Computed values

When W on Hf's site next to interstitial H in monoclinic HfO2 (space group P21/c) (net spin 1 μB at charge -2 and 0 μB at charge -3) is calculated with HSE06 (remark: such energies were too low in their lab check), the vertical photoionisation energy for electron release from charge state -3 is 1.40 eV.

When the splitting of a free GeCl₃(OSiH₃) molecule into neutral GeCl₂(OSiH₃) and Cl fragments is calculated with CCSD(T)//ωB97X-D3(BJ) (remark: not checked against measurements), the BDE(0 K) is 3.95 eV.

We ran rev-vdW-DF2 on ligand dissociation Al(acac)(CH₃)₂* → Al(acac)(CH₃)* + CH₃* on the Pt(111) surface (acac: acetylacetonate) (remark: this method puts whole depositions too far uphill; a bond is so stretched that an adsorbate may be little more than its pieces) and found that its ΔE_rxn (species adsorbed separately) is -1.14 eV.

When heavily carbon-doped BAs (F-43m, 2.3×10²¹ dopant atoms/cm³ on 6.25% of the boron sites) (periodically doped with neutral impurities, r2SCAN cell parameters from before doping, excluding SOC) is calculated with LAK on r2SCAN geometries (remark: the same calculation in HSE06 missed its lab check; the band is ill-defined at some k-points; the mass is rough, as the band is strongly mixed), the electron optical effective mass is 0.469 m0 and the ω_p (unscreened) is 2.59 eV.

We ran ωB97X-D3(BJ) on the reactant complex of the gas-phase ligand exchange Mo(CH2CHCH2)Cp(CO)2 + Al(CH3)2Cl → MoCpCl(CO)2 + Al(CH2CHCH2)(CH3)2 (spin multiplicity 1) and found that its distance between the Al and C atoms that become bonded in the reaction is 3.95 Å and its Al-C MBO (bond formed on reaction) is 0.00.

When the band of the O-H stretch of OH bonded to Si (2 modes per cell) at the reacting site before the step O-SiMe3* + AlCl3 → O-AlCl2* + SiMe3Cl (earlier: SiMe3(NMe2) binds at O-H and loses NMe2 as HNMe2) on α-cristobalite SiO2(101) with 4.9 single silanols per nm² (1.6 nm² cell) is calculated with rev-vdW-DF2 (remark: such values missed their lab check in r2SCAN+rVV10), the intensity-weighted average harmonic wavenumber is 3644 cm-1.

When an In atom (with a share of the trapped electrons; neighbours O at 2.20, 2.20, 2.25, 2.29 and 2.37 Å; nearest metal In at 2.78 Å; 3.38 Å from the defect) at interstitial H (charge -1; as a hydroxyl; nearest metals In at 2.4 Å, Ga at 2.5 Å, In at 2.8 Å, In at 2.8 Å and In at 3.2 Å) in non-crystalline In–Ga–Zn oxide with [In]:[Ga]:[Zn] = 2:1:1 is calculated with LAK ΔSCF on r2SCAN geometries (remark: not checked against measurements; a learned potential made the glass; it may ionize in a larger cell; metals trap two of the electrons, and in HSE06 such forms are almost never as stable as charge +1; includes a lasting rearrangement of the glass; without the cell's charged background, about 0.2 eV higher per unit of positive charge), the ΔBE(In 3d) relative to the In mean in the defect-free film is -0.75 eV.

We ran HSE06 on P on O's site in wurtzite ZnO (space group P63mc) (net spin 0 μB at charge +7 and 1 μB at charge +6) (remark: it has rearranged away from the named sites; the same atoms are lower as another defect; an unsure charge correction; such values missed their lab check) and found that its reorganization energy in charge state +7, from the optimized geometry of charge state +6 is 1.31 eV.

When the Mg-Ca pair (Mg_{Ga}–Ca_{Ga}) in beta-gallia (space group C2/m) (most favourable atomic arrangement for each defect charge) is calculated with HSE06 (remark: the pair may not be bound; the supercell may bias an open shell's anisotropy; a charge isn't stable at this strain; not checked against measurements), the (-1/-2) charge transition level above the VBM at +2% biaxial strain in the (001) plane is 1.047 eV.

We ran rev-vdW-DF2 on MoO2Cl2 adsorbed on bare Nb(110) (coverage 0.81 per nm², intact) (remark: partly dissociated, with a bond stretched by over 18%) and found that its shortest Mo_ads–Nb_surf bond distance is 2.48 Å.

We ran rev-vdW-DF2 on r2SCAN+rVV10 geometries on one Al atom on a free-standing pristine PtS₂ monolayer with the octahedral 1T structure (remark: the same calculation in r2SCAN+rVV10 missed its lab check; at its deepest site the atom has taken the place of one Pt, which it pushed off) and found that its binding strength at the deepest site, measured from the isolated atom (positive if bound) is 4.19 eV.

We ran r2SCAN+rVV10 on a 4-atom Mo nanocluster on the CH₃-capped Si(111) surface, one CH₃ per top Si atom (remark: this method missed its lab check; reactions weren't searched for, so a lower one may exist) and found that its ΔE (surface-bond-breaking vs lowest-energy intact configuration) is -5.39 eV.